First-principles data

amorphous SiO2 with 4.1 OH per nm², etch step (*O)SiCl3 + HF(g) → *OH + SiCl3F(g) (HF breaking the last Si-O back bond; once the site has reacted with 2 HCl), at the Si that starts bonded to O at 1.61, Cl at 2.01, Cl at 2.03 and Cl at 2.04 Å, whose 1.61 Å bond breaks, 1.45 nm² cell
functional: transition-state theory on RPBE//r2SCAN+rVV10
remark: r2SCAN+rVV10 missed its lab check on barriers; one patch of a glass that a learned potential made; one site of one small amorphous model; the surface is metastable, as it has a lower form
log10 of the reaction rate per free site in s⁻¹ from the gas phase at 1 Torr and 25 °C: -19.4
log10 of the reaction rate per free site in s⁻¹ from the gas phase at 1 Torr and 250 °C: -10.1
log10 of the reaction rate per free site in s⁻¹ from the gas phase at 1 Torr and 600 °C: -5.1
log10 of the rate constant in s⁻¹ for passage from the adsorbed state through the TS at 25 °C: -13.7
log10 of the rate constant in s⁻¹ for passage from the adsorbed state through the TS at 250 °C: -2.6